Computed values

EuCrGeO5 [Pbam] by HSE → calculated direct gap E_g^dir 1.81 eV